According to DFT (LDA), a neutral Zn-on-Sc antisite in Sc4CdZnO8 (space group F-43m) (28-atom cell, from the pure elements) (remark: doubtful: it includes the strain energy of another functional's geometry) has a defect formation enthalpy ΔHf of 7.54 eV.
At the DFT-HSE06 level, the Ga3PAs2(110) surface (space group Cmc21) (11.6-Å-thick slab) shows a CBM depth below vacuum of 3.60 eV.
According to r2SCAN+rVV10, a neutral Ni monovacancy in CuNi4Sc (space group F-43m) (24-atom simulation cell) (remark: doubtful: the cells may be in different spin or electronic states, so their differences needn't come from the stated change) has a density of states within about 0.4 eV of the Fermi energy of 0.808 states/eV per atom.
At the r2SCAN+D3(BJ) level, ScAlSe3 (space group Cmc21) shows a crystal density of 4.372 g/cm3, a mean nearest-neighbour (NN) spacing of 2.512 Å, a cell length a of 3.688 Å, a lattice parameter b of 18.98 Å, a c-axis lattice parameter of 6.705 Å and a mean bond length at the Al site for 3-fold coordination of 2.422 Å.
According to r2SCAN+rVV10+SOC, Ge3Te4 (space group R-3m) has a density of states within about 0.4 eV of the Fermi energy of 0.477 states/eV per atom.
According to DFT-PBEsol, the AlCuZr(10-10) surface (space group P-62m) (22.7-Å-thick slab) has a WF of 3.65 eV.
At the PET-MAD-S 1.6 (machine-learned potential) level, the ZnCs2Si(010) surface (space group Cmcm) (11.6-Å-thick slab) shows a surface energy γ of 0.38 J/m2.
According to PET-MAD-S 1.6 (machine-learned potential), P substituting for Se (site 1 of 3) in ordered Sc2S0.5Se2.5 (space group C2/m) (substitution level 1/15) has a substitution energy of 1.62 eV.
According to r2SCAN+D3(BJ), Sb substituting for vanadium in VWS2Te2 (space group P-6m2) (substitution level 1/4) has a density of states within about 0.4 eV of the Fermi energy of 0.418 states/eV per atom, a spin polarization near EF of 6.99 %, a net spin magnetic moment per cell of 3.4 Bohr magnetons and a maximum local spin moment of 1.297 Bohr magnetons.
At the HISS level, the (311) surface of CaF2 (space group Fm-3m) (16.3 Å film) shows a theoretical minimum direct energy gap of 8.603 eV. As measured, bulk CaF2 (fluorite, Fm-3m) has a smallest direct gap of 11.7 eV (single crystal, Γ15-Γ1 interband transition, above exciton peak, reflection spectra).
At the DFT-r2SCAN level, the RhRuHf2(110) surface (space group P4/mmm) (9.1-Å-thick slab) shows a mean nearest-neighbour (NN) spacing of 2.707 Å, a film thickness t from the outermost nuclear positions of 6.974 Å and a shortest interatomic distance d_min of 2.613 Å.
According to DFT-r2SCAN, P substituting for O in rutile SnO2 (space group P42/mnm) (12.5% P) has a net spin magnetic moment per cell of 1 Bohr magnetons and a maximum local spin moment of 0.560 Bohr magnetons.
According to DFT-HSE06, the AuBa2O2I(11-20) surface (space group R-3m) (8.7-Å-thick slab) has a CBM depth below vacuum of 1.32 eV.
According to DFT-r2SCAN, Cl substituting for Se (next to 2 Mn and 3 Ni) in a sheet of MnCoNiSe3 (1 in 18) (remark: doubtful) has a density of states within about 0.4 eV of the Fermi energy of 0.557 states/eV per atom, a spin polarization near EF of 31.96 %, a net spin magnetic moment per cell of 27.55 Bohr magnetons and a maximum local spin moment of 3.940 Bohr magnetons.
At the DFT-HSE06 level, Zr2MoGe2 (space group P4/mbm) shows a formation energy from the elements of -0.79 eV/atom.
At the DFT-r2SCAN level, the (11-20) surface of ZrTiNb2N4 (space group P3m1) (6.0 Å film) shows a mean nearest-neighbour (NN) spacing of 2.056 Å, a film thickness t from the outermost nuclear positions of 4.678 Å and a shortest interatomic distance d_min of 1.942 Å.
According to DFT-PBEsol, Ni5Ir4 (space group I4/mmm) has a density of states within about 0.2 eV of the Fermi energy of 1.542 states/eV per atom.
At the PET-OMat-S (machine-learned potential) level, Pb substituting for In (site 3 of 3) in YIn6GaN8 (space group P-42m) (1 in 12) shows a substitution energy of 1.50 eV.
According to DFT-r2SCAN, a neutral Zn vacancy (site 2 of 3) in 6H-ZnS (space group P63mc) (36-atom cell) (remark: doubtful: the moment doesn't fit the electron count, so bands are partly filled on this k-mesh) has a net spin magnetic moment per cell of 1.625 Bohr magnetons and a maximum local spin moment of 0.219 Bohr magnetons.
At the DFT (LDA) level, Hf3Co2Ga4 (space group P-6) shows a density of states within about 0.4 eV of the Fermi energy of 0.492 states/eV per atom.
According to DFT-HSE06, Nb substituting for Sb (site 1 of 2) in Y8Sb3Te4 (space group C2/m) (substitution level 1/6) (remark: doubtful: it includes the strain energy of another functional's geometry) has a substitution energy of 4.97 eV.
At the PBEsol+DMFT level, ordered VTa0.5Nb0.5O4 (space group Immm) shows a largest lasting magnetic moment of any d shell in the paramagnetic regime of 1.941 Bohr magnetons and a maximum instantaneous local moment of a d shell of 2.154 Bohr magnetons.
At the DFT-r2SCAN level, the BiAgSr(110) surface (space group F-43m) (7.5-Å-thick slab) shows a mean nearest-neighbour (NN) spacing of 2.972 Å, a film thickness t from the outermost nuclear positions of 6.307 Å and a shortest interatomic distance d_min of 2.754 Å.
According to r2SCAN+rVV10, MnSc6As2 (space group P-62m) has an atomic volume of 19.6 Å3/atom.